Calculations on zinc-blende AlP with HSE06 yield a computed minimum direct band gap of 4.16 eV, a mass density of 2.34 g/cm3 and an energy above the convex hull of competing phases of -567 meV per atom. Experimentally, it has a smallest direct gap of 3.55 eV (300 K) and a density of 2.4 g/cm³ (cubic, 300 K).
With r²SCAN, we obtain for cubic CuMnGe (F-43m, No. 216) a cell volume per atom of 16 Å³ per atom.
Calculations on monoclinic Cu3CsI4 (P2, No. 3) with r2SCAN+rVV10 yield a mass density of 4.96 g/cm3, an energy above the convex hull of competing phases of 40 meV per atom and an energy of cohesion of 2.93 eV atom⁻¹.
Calculations on monoclinic Rh2Ca2Sb (C2/c, No. 15) with r²SCAN yield a cell volume per atom of 22 Å³ per atom.